r²SCAN+rVV10 run on ML Bi2Se3 atop polar ML α-In2Se3, 1×1 on 1×1 cells, the polar layer strained to fit (remark: not checked against measurements) finished: biaxial strain of the α-In2Se3 layer = 2.47 %, biaxial strain of the Bi2Se3 layer = 0.00 %